Within DFT-HSE06, substitutional aluminum on the magnesium site (Al_Mg) in magnesium zinc sulfide MgZn4S5 (#156) (Wyckoff position 1a (0, 0, 0.2)) is found to have a transition level above valence band (+1/0) of 3.40 eV and a transition level below conduction band (+1/0) of 0.05 eV.
Within r2SCAN+rVV10, Ag3SbTe4 (#12) is found to have a calculated band gap with spin-orbit coupling of 0.00 eV.
Substitutional beryllium on the zirconium site (Be_Zr) in polar orthorhombic zirconium dioxide was studied in r2SCAN with HSE06 band edges (remark: further charges may be stable), where its transition level above valence band (0/-2) equals 1.50 eV and its transition level below conduction band (0/-2) equals 3.99 eV.
Within DFT-HSE06, P vacancy in CuP10 (P-1) (site 2i at 0.17 0.13 0.01) is found to have a transition level above valence band (+1/0) of 0.02 eV, a transition level below conduction band (+1/0) of 1.65 eV, a transition level above valence band (0/-1) of 0.68 eV and a transition level below conduction band (0/-1) of 0.99 eV.